According to DFT-r2SCAN, hexagonal Ti<sub>5</sub>MoGa<sub>3</sub> [P6<sub>3</sub>/mcm] has a magnetisation of 0.089 T and a spin polarisation at Fermi level of -32 %.
At the r²SCAN+U+rVV10 level, cubic K<sub>6</sub>VBr<sub>8</sub> [Fm-3m] shows a magnetisation of 0.065 T.
At the DFT-r2SCAN level, triclinic Am<sub>3</sub>NbO<sub>7</sub> [P-1] shows a magnetisation of 1.34 T.
At the DFT-r2SCAN level, hexagonal MgFe<sub>3</sub>B<sub>2</sub> [P6<sub>4</sub>22] shows a magnetisation of 1.11 T and a spin polarisation at Fermi level of -47 %.
According to DFT-r2SCAN, orthorhombic Sc<sub>3</sub>CoGe<sub>2</sub> [Pnma] has a magnetisation of 0.023 T and a spin polarisation at Fermi level of -17 %.
According to r²SCAN+U, triclinic Tl<sub>2</sub>InVF<sub>6</sub> [P-1] has a magnetisation of 0.13 T.
At the DFT-r2SCAN level, orthorhombic LiNpTiS<sub>4</sub> [Imma] shows a magnetisation of 0.30 T and a spin polarisation at Fermi level of 100 %.
At the DFT-r2SCAN level, MnCoZn2 [I4/mmm] shows a magnetisation of 1.14 T and a spin polarisation at Fermi level of -10 %.
According to DFT-r2SCAN, monoclinic Ba<sub>2</sub>PuO<sub>6</sub> [C2/m] has a magnetisation of 0.15 T.
At the DFT-r2SCAN level, orthorhombic V<sub>3</sub>Ir<sub>2</sub>Pt [Imma] shows a magnetisation of 0.034 T and a spin polarisation at Fermi level of -11 %.
According to DFT-r2SCAN, V6GaP [Pm-3] has a magnetisation of 0.11 T and a spin polarisation at Fermi level of -35 %.
According to DFT-r2SCAN, Rb2Sr2NpO6 [C2/m] has a magnetisation of 0.053 T.
According to r²SCAN+U, Li2SrPuBr8 [P-1] has a magnetisation of 0.12 T.
According to r²SCAN+rVV10, monoclinic Rb<sub>2</sub>U<sub>2</sub>HfTe<sub>6</sub> [C2/m] has a magnetisation of 0.16 T and a spin polarisation at Fermi level of 100 %.
According to DFT-r2SCAN, Mn2NiSi [I-4m2] has a magnetisation of 0.078 T and a spin polarisation at Fermi level of -25 %.
According to DFT-r2SCAN, cubic Sc<sub>12</sub>Ni<sub>6</sub>Al [Im-3] has a magnetisation of 0.071 T and a spin polarisation at Fermi level of -23 %.
According to DFT-r2SCAN, cubic InCr<sub>2</sub>Se<sub>4</sub> [Fd-3m] has a magnetisation of 0.49 T and a spin polarisation at Fermi level of 78 %.
According to r²SCAN+U, rhombohedral La<sub>6</sub>PuO<sub>12</sub> [R-3] has a magnetisation of 0.074 T.
According to r²SCAN+U, orthorhombic CaMn<sub>3</sub>O<sub>6</sub> [Cmc2<sub>1</sub>] has a magnetisation of 1.12 T and a spin polarisation at Fermi level of 100 %.
According to r²SCAN+rVV10, monoclinic RbTlNbBr<sub>6</sub> [C2/c] has a magnetisation of 0.035 T.
At the DFT-r2SCAN level, trigonal Ba<sub>6</sub>RuAg [P-31c] shows a magnetisation of 0.021 T and a spin polarisation at Fermi level of -5 %.
According to r²SCAN+rVV10, triclinic C<sub>8</sub>H<sub>12</sub>CuN<sub>6</sub>O<sub>6</sub> [P-1] has a magnetisation of 0.037 T.
At the r²SCAN+U+rVV10 level, Rb2MoBrCl6 [P1] shows a magnetisation of 0.037 T.
At the r²SCAN+rVV10 level, monoclinic FeVSe<sub>4</sub> [Cm] shows a magnetisation of 0.086 T and a spin polarisation at Fermi level of -26 %.
At the DFT-r2SCAN level, monoclinic Al<sub>2</sub>Am<sub>2</sub>SiO<sub>7</sub> [P2<sub>1</sub>] shows a magnetisation of 1.00 T and a spin polarisation at Fermi level of 95 %.
According to DFT-r2SCAN, K3NaCd2F9 [P-3m1] has a magnetisation of 0.048 T and a spin polarisation at Fermi level of -100 %.
According to r²SCAN+U, orthorhombic U(PO<sub>4</sub>)Cl [Cmcm] has a magnetisation of 0.21 T.
According to DFT-r2SCAN, tetragonal CaLa<sub>3</sub>Co<sub>8</sub>P<sub>8</sub> [P4/mmm] has a magnetisation of 0.10 T and a spin polarisation at Fermi level of 0.0 %.
According to r²SCAN+U, triclinic V<sub>8</sub>O<sub>15</sub> [P-1] has a magnetisation of 0.50 T and a spin polarisation at Fermi level of 100 %.
At the r²SCAN+U level, monoclinic Sr<sub>3</sub>NiInO<sub>6</sub> [C2/c] shows a magnetisation of 0.078 T.
At the r²SCAN+rVV10 level, monoclinic FrV<sub>5</sub>Te<sub>8</sub> [C2/m] shows a magnetisation of 0.31 T and a spin polarisation at Fermi level of 93 %.
According to DFT-r2SCAN, monoclinic NbFePt<sub>3</sub> [C2/c] has a magnetisation of 0.49 T and a spin polarisation at Fermi level of -24 %.